{"formula": "Al1 Cu1", "sg": "R-3m, #166", "xc": "DFT (LDA)", "lattice parameter a [Å]": 2.729, "c-axis lattice parameter [Å]": 12.04}
{"formula": "sodium bismuth fluoride", "sg": "R-3m, #166", "xc": "DFT (PBE)", "lattice parameter a [Å]": 4.119, "c-axis lattice parameter [Å]": 19.22, "volumetric mass density [g/cm^3]": 5.433, "mean nearest-neighbour distance [Å]": 2.367, "minimum interatomic distance [Å]": 2.249}